K5NaO2Cl2 (Amm2) was studied in r2SCAN+rVV10, where its me* (DOS) equals 0.43 m0, its conduction band effective density of states Nc at 300 K equals 7.1e+18 per cm³, its splitting between the lowest and second-lowest conduction bands equals 1.84 eV, its mh equals 2.2 m0, its hole DOS effective mass equals 7.4 m0 and its effective density of states for holes at T = 300 K equals 5.1e+20 per cm³. Within r2SCAN+rVV10, C4H6N11NaO2 (C2/c) is found to have a me* (DOS) of 6.1 m0, a conduction band effective density of states Nc at 300 K of 3.8e+20 per cm³, a splitting between the lowest and second-lowest conduction bands of 0.00 eV, a mh of 3.2 m0, a hole DOS effective mass of 3.1 m0 and an effective density of states for holes at T = 300 K of 1.4e+20 per cm³. Within r2SCAN+U, thallium nickel chloride (TlNiCl3) (P63/mmc) is found to have a me* (DOS) of 4.9 m0, a conduction band effective density of states Nc at 300 K of 2.7e+20 per cm³, a ΔE to next CB (same spin) of 0.00 eV, a mh of 3.6 m0, a hole DOS effective mass of 7.5 m0 and an effective density of states for holes at T = 300 K of 5.1e+20 per cm³. C21H14ClNO (P-1) was studied in r2SCAN+rVV10, where its me* (DOS) equals 5.2 m0, its conduction band effective density of states Nc at 300 K equals 3e+20 per cm³, its splitting between the lowest and second-lowest conduction bands equals 0.01 eV, its mh equals 15 m0, its hole DOS effective mass equals 10 m0 and its effective density of states for holes at T = 300 K equals 7.9e+20 per cm³. Within r2SCAN+rVV10, NaAg2SbS4 (I-42m) is found to have a me* (DOS) of 0.24 m0, a conduction band effective density of states Nc at 300 K of 3e+18 per cm³, a splitting between the lowest and second-lowest conduction bands of 1.88 eV, a mh of 0.98 m0, a hole DOS effective mass of 1.6 m0 and an effective density of states for holes at T = 300 K of 5e+19 per cm³. K2Ca4Si8O21 (P-1) was studied in r2SCAN meta-GGA, where its me* (DOS) equals 0.50 m0, its conduction band effective density of states Nc at 300 K equals 8.8e+18 per cm³, its splitting between the lowest and second-lowest conduction bands equals 1.37 eV, its mh equals 18 m0, its hole DOS effective mass equals 13 m0 and its effective density of states for holes at T = 300 K equals 1.1e+21 per cm³. Within r2SCAN+rVV10, CH4N6 (P21/c) is found to have a me* (DOS) of 9.9 m0, a conduction band effective density of states Nc at 300 K of 7.8e+20 per cm³, a splitting between the lowest and second-lowest conduction bands of 0.00 eV, a mh of 13 m0, a hole DOS effective mass of 18 m0 and an effective density of states for holes at T = 300 K of 1.9e+21 per cm³. BaGeO3 (P-1) was studied in r2SCAN meta-GGA, where its me* (DOS) equals 0.45 m0, its conduction band effective density of states Nc at 300 K equals 7.7e+18 per cm³, its splitting between the lowest and second-lowest conduction bands equals 1.24 eV, its mh equals 8.2 m0, its hole DOS effective mass equals 11 m0 and its effective density of states for holes at T = 300 K equals 8.6e+20 per cm³. Bi2S3 (R-3m) was studied in r2SCAN+rVV10, where its me* (DOS) equals 0.46 m0, its conduction band effective density of states Nc at 300 K equals 7.8e+18 per cm³, its splitting between the lowest and second-lowest conduction bands equals 1.10 eV, its mh equals 0.77 m0, its hole DOS effective mass equals 0.81 m0 and its effective density of states for holes at T = 300 K equals 1.8e+19 per cm³. lithium silver platinum fluoride (LiAgPtF6) (P-31c) was studied in r2SCAN meta-GGA, where its me* (DOS) equals 13 m0, its conduction band effective density of states Nc at 300 K equals 1.1e+21 per cm³, its splitting between the lowest and second-lowest conduction bands equals 0.00 eV, its mh equals 4.5 m0, its hole DOS effective mass equals 10 m0 and its effective density of states for holes at T = 300 K equals 8.4e+20 per cm³. Within r2SCAN meta-GGA, barium copper plutonium oxide (Ba2CuPuO6) (I4/m) is found to have a me* (DOS) of 19 m0, a conduction band effective density of states Nc at 300 K of 2e+21 per cm³, a ΔE to next CB (same spin) of 0.34 eV, a mh of 16 m0, a hole DOS effective mass of 16 m0 and an effective density of states for holes at T = 300 K of 1.7e+21 per cm³. Within r2SCAN meta-GGA, lithium strontium niobium oxide (Li2Sr2Nb4O13) (I4/mmm) is found to have a me* (DOS) of 1.2 m0, a conduction band effective density of states Nc at 300 K of 3.1e+19 per cm³, a splitting between the lowest and second-lowest conduction bands of 0.00 eV, a mh of 3.6 m0, a hole DOS effective mass of 5.7 m0 and an effective density of states for holes at T = 300 K of 3.4e+20 per cm³. WO2F (C2/c) was studied in r2SCAN+U, where its me* (DOS) equals 1.4 m0, its conduction band effective density of states Nc at 300 K equals 4.1e+19 per cm³, its ΔE to next CB (same spin) equals 0.66 eV, its mh equals 0.62 m0, its hole DOS effective mass equals 11 m0 and its effective density of states for holes at T = 300 K equals 8.9e+20 per cm³. oxide argyrodite Li6O(PO4)Br was studied in r2SCAN meta-GGA, where its me* (DOS) equals 0.55 m0, its conduction band effective density of states Nc at 300 K equals 1e+19 per cm³, its splitting between the lowest and second-lowest conduction bands equals 2.21 eV, its mh equals 43 m0, its hole DOS effective mass equals 37 m0 and its effective density of states for holes at T = 300 K equals 5.8e+21 per cm³. Cu2SiSe3 (Cmc21) was studied in r2SCAN meta-GGA, where its me* (DOS) equals 0.16 m0, its conduction band effective density of states Nc at 300 K equals 1.6e+18 per cm³, its splitting between the lowest and second-lowest conduction bands equals 0.58 eV, its mh equals 0.78 m0, its hole DOS effective mass equals 1.2 m0 and its effective density of states for holes at T = 300 K equals 3.4e+19 per cm³. AgInO(SO4) (C2/c) was studied in r2SCAN meta-GGA, where its me* (DOS) equals 0.42 m0, its conduction band effective density of states Nc at 300 K equals 6.8e+18 per cm³, its splitting between the lowest and second-lowest conduction bands equals 2.92 eV, its mh equals 6.2 m0, its hole DOS effective mass equals 6.2 m0 and its effective density of states for holes at T = 300 K equals 3.9e+20 per cm³. Within r2SCAN meta-GGA, Rb3Nd2SmO6 (C2/m) is found to have a me* (DOS) of 1.3 m0, a conduction band effective density of states Nc at 300 K of 3.9e+19 per cm³, a splitting between the lowest and second-lowest conduction bands of 0.74 eV, a mh of 3.0 m0, a hole DOS effective mass of 9.2 m0 and an effective density of states for holes at T = 300 K of 7e+20 per cm³. Within r2SCAN+rVV10, cesium cobalt niobium sulfide (Cs2CoNbS4) (P-1) is found to have a me* (DOS) of 2.9 m0, a conduction band effective density of states Nc at 300 K of 1.2e+20 per cm³, a ΔE to next CB (same spin) of 0.00 eV, a separation between Ec↑ and Ec↓ of 0.45 eV, a mh of 4.4 m0 and a hole DOS effective mass of 4.3 m0. Within r2SCAN meta-GGA, potassium chromium sulfide (KCr5S8) (C2/m) is found to have a me* (DOS) of 3.7 m0, a conduction band effective density of states Nc at 300 K of 1.8e+20 per cm³, a ΔE to next CB (same spin) of 0.05 eV, a mh of 1.6 m0, a hole DOS effective mass of 2.4 m0 and an effective density of states for holes at T = 300 K of 9.3e+19 per cm³. CdSb-type ZnSb was studied in r2SCAN meta-GGA, where its me* (DOS) equals 0.61 m0, its conduction band effective density of states Nc at 300 K equals 1.2e+19 per cm³, its splitting between the lowest and second-lowest conduction bands equals 0.19 eV, its mh equals 0.21 m0, its hole DOS effective mass equals 0.38 m0 and its effective density of states for holes at T = 300 K equals 5.9e+18 per cm³. In the lab, it shows a hole mass of 0.53 m_e (orthorhombic). rubidium magnesium chloride (RbMgCl3) (P63/mmc) was studied in r2SCAN+rVV10, where its me* (DOS) equals 0.38 m0, its conduction band effective density of states Nc at 300 K equals 5.8e+18 per cm³, its splitting between the lowest and second-lowest conduction bands equals 0.26 eV, its mh equals 1.9 m0, its hole DOS effective mass equals 1.7 m0 and its effective density of states for holes at T = 300 K equals 5.7e+19 per cm³. Within r2SCAN meta-GGA, Ag3SbO4 (P4122) is found to have a me* (DOS) of 0.40 m0, a conduction band effective density of states Nc at 300 K of 6.3e+18 per cm³, a splitting between the lowest and second-lowest conduction bands of 2.04 eV, a mh of 3.1 m0, a hole DOS effective mass of 4.5 m0 and an effective density of states for holes at T = 300 K of 2.4e+20 per cm³. Within r2SCAN+rVV10, NH4Be2(BO3)F2 (R3) is found to have a me* (DOS) of 0.57 m0, a conduction band effective density of states Nc at 300 K of 1.1e+19 per cm³, a splitting between the lowest and second-lowest conduction bands of 2.04 eV, a mh of 3.9 m0, a hole DOS effective mass of 7.0 m0 and an effective density of states for holes at T = 300 K of 4.7e+20 per cm³. barium tin iodide (BaSn2I6) (R-3m) was studied in r2SCAN+rVV10, where its me* (DOS) equals 0.58 m0, its conduction band effective density of states Nc at 300 K equals 1.1e+19 per cm³, its splitting between the lowest and second-lowest conduction bands equals 0.08 eV, its mh equals 1.6 m0, its hole DOS effective mass equals 2.7 m0 and its effective density of states for holes at T = 300 K equals 1.1e+20 per cm³. Within r2SCAN+rVV10, lead bismuth sulfide (PbBi6S10) (R-3m) is found to have a me* (DOS) of 0.45 m0, a conduction band effective density of states Nc at 300 K of 7.5e+18 per cm³, a splitting between the lowest and second-lowest conduction bands of 0.02 eV, a mh of 0.98 m0, a hole DOS effective mass of 0.85 m0 and an effective density of states for holes at T = 300 K of 2e+19 per cm³. Within r2SCAN+rVV10, C14H14N6O (Cc) is found to have a me* (DOS) of 7.0 m0, a conduction band effective density of states Nc at 300 K of 4.7e+20 per cm³, a splitting between the lowest and second-lowest conduction bands of 0.00 eV, a mh of 8.9 m0, a hole DOS effective mass of 6.4 m0 and an effective density of states for holes at T = 300 K of 4.1e+20 per cm³. intermetallic ZrTiPt2Sn2 (Pm) was studied in r2SCAN meta-GGA, where its me* (DOS) equals 2.4 m0, its conduction band effective density of states Nc at 300 K equals 9.4e+19 per cm³, its splitting between the lowest and second-lowest conduction bands equals 0.00 eV, its mh equals 1.0 m0, its hole DOS effective mass equals 3.3 m0 and its effective density of states for holes at T = 300 K equals 1.5e+20 per cm³. Within r2SCAN+rVV10, CaGeTe2 (Pm) is found to have a me* (DOS) of 0.94 m0, a conduction band effective density of states Nc at 300 K of 2.3e+19 per cm³, a splitting between the lowest and second-lowest conduction bands of 0.34 eV, a mh of 0.51 m0, a hole DOS effective mass of 1.2 m0 and an effective density of states for holes at T = 300 K of 3.1e+19 per cm³. Within r2SCAN meta-GGA, lithium gallium aluminum oxide (Li3GaAl2O6) (C2/m) is found to have a me* (DOS) of 0.56 m0, a conduction band effective density of states Nc at 300 K of 1e+19 per cm³, a splitting between the lowest and second-lowest conduction bands of 2.41 eV, a mh of 1.6 m0, a hole DOS effective mass of 2.0 m0 and an effective density of states for holes at T = 300 K of 6.9e+19 per cm³. BaP3NO11 (P21/c) was studied in r2SCAN meta-GGA, where its me* (DOS) equals 26 m0, its conduction band effective density of states Nc at 300 K equals 3.3e+21 per cm³, its splitting between the lowest and second-lowest conduction bands equals 0.00 eV, its hole DOS effective mass equals 23 m0, its effective density of states for holes at T = 300 K equals 2.8e+21 per cm³ and its energy spacing of the two uppermost valence bands equals 0.00 eV. Within r2SCAN meta-GGA, cesium copper selenide (CsCu5Se3) (Pmma) is found to have a me* (DOS) of 0.38 m0, a conduction band effective density of states Nc at 300 K of 6e+18 per cm³, a splitting between the lowest and second-lowest conduction bands of 0.59 eV, a mh of 0.49 m0, a hole DOS effective mass of 1.6 m0 and an effective density of states for holes at T = 300 K of 5.1e+19 per cm³. Tl2USe2S2 (Immm) was studied in r2SCAN+rVV10, where its me* (DOS) equals 5.5 m0, its conduction band effective density of states Nc at 300 K equals 3.2e+20 per cm³, its splitting between the lowest and second-lowest conduction bands equals 0.04 eV, its mh equals 0.97 m0, its hole DOS effective mass equals 1.9 m0 and its effective density of states for holes at T = 300 K equals 6.7e+19 per cm³.